Simulation summary

| Compound | Case | Method | Remark | Result |
|---|---|---|---|---|
| amorphous SiO2 with 4.1 OH/nm² | reaction [C2H3O2]* + MoF6 → F* + [C2H3O2]MoF5 at a full inhibitor layer of acetic acid (bound by AcOH + OH* → C2H3O2* + H2O; 3.4 per nm²), A = 1.45 nm², P = 10 Pa | transition-state theory on optB88-vdW//r2SCAN+rVV10 | not checked against measurements; an unconfirmed saddle; one patch of a glass that a learned potential made; the slab has a lower form; with estimated vibrations | Arrhenius Ea of the reaction from the adsorbed state at 400 °C 1.31 eV; log10[k(400 °C)/s⁻¹] for the adsorbed precursor state reacting 3.4; log10 of the back-reaction rate constant in s⁻¹ at 400 °C 0.3; log10 of the reaction probability per surface collision at 400 °C -12.4 |
| bare Ru(0001) | reaction Ru(tmm)(CO)3 → C7H5O3Ru* + H* (by C-H scission; Ru(tmm)(CO)3 = tricarbonyl(trimethylenemethane)ruthenium) at a full inhibitor layer of pentanenitrile (bound by BuCN → C5H8N* + ½ H2; 2.5 per nm²), 1.57 nm² cell, gas at 10 Pa | transition-state theory on rev-vdW-DF2//r2SCAN+rVV10 | not checked against measurements; with estimated vibrations | Arrhenius Ea of the reaction from the adsorbed state at 250 °C 1.06 eV; log10[k(250 °C)/s⁻¹] for the adsorbed precursor state reacting 2.2; log10 of the back-reaction rate constant in s⁻¹ at 250 °C 9.1; log10 of the reaction probability per surface collision at 250 °C -10.6 |
| a-Si3N4 slab terminated by NH2 (4.3 nm⁻²) and NH (4.3 nm⁻²) | reaction [C2H4S2]H* + MoCl5 → [C2H4S2]MoCl4* + HCl at a full inhibitor layer of 1,2-ethanedithiol (bound by ethanedithiol + NH2* → C2H5S2* + NH3; 3.4 per nm²), A = 1.16 nm², P = 10 Pa | transition-state theory on r2SCAN+rVV10 | not checked against measurements; its edge-sharing tetrahedra may be unusually reactive; one patch of a glass that a learned potential made; the reference layer relaxed to a lower form; the slab has a lower form; with estimated vibrations | Arrhenius Ea of the reaction from the adsorbed state at 400 °C 0.73 eV; lg(A/s⁻¹) for the forward reaction of the adsorbed reactant, T = 400 °C 13.2; log10[k(400 °C)/s⁻¹] for the adsorbed precursor state reacting 7.7; log10 of the back-reaction rate constant in s⁻¹ at 400 °C 8.6; log10 of the reaction probability per surface collision at 400 °C -2.4 |